Simulation summary

- gaseous RuF(OH), name: fluoro(hydroxo)ruthenium: G0W0@ωB97X-D3(BJ)//ωB97X-D3(BJ) (remark: not checked against measurements) binding energy of occupied level 1 (counted from the highest, with levels of like energy grouped) 9.6 eV, binding energy of occupied level 2 (counted from the highest, with levels of like energy grouped) 9.8 eV, binding energy of occupied level 3 (counted from the highest, with levels of like energy grouped) 10.2 eV, binding energy of occupied level 4 (counted from the highest, with levels of like energy grouped) 10.8 eV, binding energy of occupied level 5 (counted from the highest, with levels of like energy grouped) 11.6 eV, binding energy of occupied level 6 (counted from the highest, with levels of like energy grouped) 11.8 eV
- gaseous Cr(CO)4(PF3), name: tetracarbonyl(trifluorophosphine)chromium: G0W0@ωB97X-D3(BJ)//ωB97X-D3(BJ) (remark: not checked against measurements) binding energy of occupied level 1 (counted from the highest, with levels of like energy grouped) 8.1 eV, binding energy of occupied level 2 (counted from the highest, with levels of like energy grouped) 8.4 eV, binding energy of occupied level 3 (counted from the highest, with levels of like energy grouped) 12.6 eV, binding energy of occupied level 4 (counted from the highest, with levels of like energy grouped) 14.3 eV, binding energy of occupied level 5 (counted from the highest, with levels of like energy grouped) 14.3 eV, binding energy of occupied level 6 (counted from the highest, with levels of like energy grouped) 14.7 eV
- gaseous GaCl2(dmp), name: dichloro(3-dimethylaminopropyl)gallium: G0W0@ωB97X-D3(BJ)//ωB97X-D3(BJ) binding energy of occupied level 1 (counted from the highest, with levels of like energy grouped) 9.7 eV
- gaseous BMe(NMe3), name: methyl(trimethylamine)boron: G0W0@ωB97X-D3(BJ)//ωB97X-D3(BJ) binding energy of occupied level 1 (counted from the highest, with levels of like energy grouped) 5.9 eV, binding energy of occupied level 2 (counted from the highest, with levels of like energy grouped) 11.1 eV, binding energy of occupied level 3 (counted from the highest, with levels of like energy grouped) 13.4 eV, binding energy of occupied level 4 (counted from the highest, with levels of like energy grouped) 13.8 eV, binding energy of occupied level 5 (counted from the highest, with levels of like energy grouped) 14.2 eV, binding energy of occupied level 6 (counted from the highest, with levels of like energy grouped) 15.0 eV
- gaseous GeH2Et, name: ethyldihydridogermanium: G0W0@ωB97X-D3(BJ)//ωB97X-D3(BJ) (remark: not checked against measurements) binding energy of occupied level 1 (counted from the highest, with levels of like energy grouped) 8.2 eV, binding energy of occupied level 2 (counted from the highest, with levels of like energy grouped) 10.7 eV, binding energy of occupied level 3 (counted from the highest, with levels of like energy grouped) 11.0 eV, binding energy of occupied level 4 (counted from the highest, with levels of like energy grouped) 11.8 eV, binding energy of occupied level 5 (counted from the highest, with levels of like energy grouped) 12.0 eV, binding energy of occupied level 6 (counted from the highest, with levels of like energy grouped) 13.0 eV
- gaseous POF2, name: difluorooxophosphorus: G0W0@ωB97X-D3(BJ)//ωB97X-D3(BJ) (remark: not checked against measurements) binding energy of occupied level 1 (counted from the highest, with levels of like energy grouped) 11.6 eV, binding energy of occupied level 2 (counted from the highest, with levels of like energy grouped) 13.4 eV, binding energy of occupied level 3 (counted from the highest, with levels of like energy grouped) 13.4 eV, binding energy of occupied level 4 (counted from the highest, with levels of like energy grouped) 14.2 eV, binding energy of occupied level 5 (counted from the highest, with levels of like energy grouped) 15.6 eV, binding energy of occupied level 6 (counted from the highest, with levels of like energy grouped) 16.4 eV
- gaseous Pd(NH2)(hfac), name: amido(hexafluoroacetylacetonato)palladium: G0W0@ωB97X-D3(BJ)//ωB97X-D3(BJ) (remark: not checked against measurements) binding energy of occupied level 1 (counted from the highest, with levels of like energy grouped) 9.5 eV, binding energy of occupied level 2 (counted from the highest, with levels of like energy grouped) 9.7 eV, binding energy of occupied level 3 (counted from the highest, with levels of like energy grouped) 10.0 eV, binding energy of occupied level 4 (counted from the highest, with levels of like energy grouped) 10.7 eV, binding energy of occupied level 5 (counted from the highest, with levels of like energy grouped) 11.2 eV, binding energy of occupied level 6 (counted from the highest, with levels of like energy grouped) 12.0 eV
- gaseous Ir(thd)(CO), name: carbonyl(2,2,6,6-tetramethyl-3,5-heptanedionato)iridium: G0W0@ωB97X-D3(BJ)//ωB97X-D3(BJ) (remark: not checked against measurements) binding energy of occupied level 1 (counted from the highest, with levels of like energy grouped) 7.4 eV, binding energy of occupied level 2 (counted from the highest, with levels of like energy grouped) 7.7 eV, binding energy of occupied level 3 (counted from the highest, with levels of like energy grouped) 8.2 eV, binding energy of occupied level 4 (counted from the highest, with levels of like energy grouped) 8.8 eV, binding energy of occupied level 5 (counted from the highest, with levels of like energy grouped) 9.3 eV, binding energy of occupied level 6 (counted from the highest, with levels of like energy grouped) 10.5 eV
- gaseous GeEt2Cl2, name: dichlorodiethylgermane: G0W0@ωB97X-D3(BJ)//ωB97X-D3(BJ) binding energy of occupied level 1 (counted from the highest, with levels of like energy grouped) 10.5 eV, binding energy of occupied level 2 (counted from the highest, with levels of like energy grouped) 11.3 eV, binding energy of occupied level 3 (counted from the highest, with levels of like energy grouped) 11.6 eV, binding energy of occupied level 4 (counted from the highest, with levels of like energy grouped) 12.2 eV, binding energy of occupied level 5 (counted from the highest, with levels of like energy grouped) 12.6 eV, binding energy of occupied level 6 (counted from the highest, with levels of like energy grouped) 12.9 eV
- gaseous Mg(SMe)2, name: bis(methanethiolato)magnesium: G0W0@ωB97X-D3(BJ)//ωB97X-D3(BJ) binding energy of occupied level 1 (counted from the highest, with levels of like energy grouped) 8.9 eV
- gaseous OsCp, name: (cyclopentadienyl)osmium: G0W0@ωB97X-D3(BJ)//ωB97X-D3(BJ) (remark: not checked against measurements; a structure keeps a stray imaginary mode) binding energy of occupied level 1 (counted from the highest, with levels of like energy grouped) 6.0 eV, binding energy of occupied level 2 (counted from the highest, with levels of like energy grouped) 7.8 eV, binding energy of occupied level 3 (counted from the highest, with levels of like energy grouped) 8.1 eV, binding energy of occupied level 4 (counted from the highest, with levels of like energy grouped) 10.7 eV, binding energy of occupied level 5 (counted from the highest, with levels of like energy grouped) 13.9 eV, binding energy of occupied level 6 (counted from the highest, with levels of like energy grouped) 14.1 eV
- gaseous SeH(OEt), name: ethoxohydridoselenium: G0W0@ωB97X-D3(BJ)//ωB97X-D3(BJ) binding energy of occupied level 1 (counted from the highest, with levels of like energy grouped) 9.1 eV, binding energy of occupied level 2 (counted from the highest, with levels of like energy grouped) 10.7 eV, binding energy of occupied level 3 (counted from the highest, with levels of like energy grouped) 12.0 eV, binding energy of occupied level 4 (counted from the highest, with levels of like energy grouped) 13.0 eV, binding energy of occupied level 5 (counted from the highest, with levels of like energy grouped) 13.8 eV, binding energy of occupied level 6 (counted from the highest, with levels of like energy grouped) 14.2 eV
- gaseous AlH2Cl, name: chlorodihydridoaluminium: G0W0@ωB97X-D3(BJ)//ωB97X-D3(BJ) binding energy of occupied level 1 (counted from the highest, with levels of like energy grouped) 11.5 eV
- gaseous Si(O)MeF, name: fluoro(methyl)oxosilicon: G0W0@ωB97X-D3(BJ)//ωB97X-D3(BJ) binding energy of occupied level 1 (counted from the highest, with levels of like energy grouped) 11.2 eV, binding energy of occupied level 2 (counted from the highest, with levels of like energy grouped) 11.7 eV, binding energy of occupied level 3 (counted from the highest, with levels of like energy grouped) 12.6 eV, binding energy of occupied level 4 (counted from the highest, with levels of like energy grouped) 14.8 eV, binding energy of occupied level 5 (counted from the highest, with levels of like energy grouped) 15.7 eV, binding energy of occupied level 6 (counted from the highest, with levels of like energy grouped) 15.8 eV
- gaseous SnH3(NHtBu), name: (tert-butylamido)trihydridotin: G0W0@ωB97X-D3(BJ)//ωB97X-D3(BJ) binding energy of occupied level 1 (counted from the highest, with levels of like energy grouped) 8.7 eV
- gaseous Rh(NMe2), name: (dimethylamido)rhodium: G0W0@ωB97X-D3(BJ)//ωB97X-D3(BJ) (remark: not checked against measurements) binding energy of occupied level 1 (counted from the highest, with levels of like energy grouped) 7.0 eV, binding energy of occupied level 2 (counted from the highest, with levels of like energy grouped) 7.0 eV, binding energy of occupied level 3 (counted from the highest, with levels of like energy grouped) 7.2 eV, binding energy of occupied level 4 (counted from the highest, with levels of like energy grouped) 7.7 eV, binding energy of occupied level 5 (counted from the highest, with levels of like energy grouped) 8.0 eV, binding energy of occupied level 6 (counted from the highest, with levels of like energy grouped) 8.1 eV